Simulation summary

formula & symmetry & functional & result & observed \\
\hline
(100)-oriented Cd$_5$TeS$_4$ surface & I$\bar{4}$m2, No. 119 & DFT (r2SCAN) & surface energy 0.39 J/m² & - \\
(10$\bar{1}$1)-oriented CaZn$_2$As$_2$ surface & P$\bar{3}$m1, No. 164 & DFT (r2SCAN) & ionization energy 4.02 eV & - \\
CuTaO$_3$ & C2/m, No. 12 & r²SCANh & formation energy -2.31 eV per atom & - \\
zinc-blende AlAs & F-43m & DFT (r2SCAN) & lattice thermal conductivity along a at 300 K by the Boltzmann equation in r2SCAN 102.26 W/(m K); lattice thermal conductivity along b at 300 K by the Boltzmann equation in r2SCAN 102.26 W/(m K); lattice thermal conductivity along c at 300 K by the Boltzmann equation in r2SCAN 102.26 W/(m K); free path beyond which half of the heat is carried at 300 K by the Boltzmann equation in r2SCAN 412.5 nm; mean lattice thermal conductivity with one isotope of each element at 300 K by the Boltzmann equation in r2SCAN 102.26 W/(m K); share of the heat-carrying phonons' scattering that is by four-phonon collisions at 300 K by the Boltzmann equation in r2SCAN 17.6 % & thermal conductivity = 0.8 W/(cm K), or 80 W/(m K) (300 K), thermal conductivity = 0.91 W/(cm K) (zincblende, 300 K) \\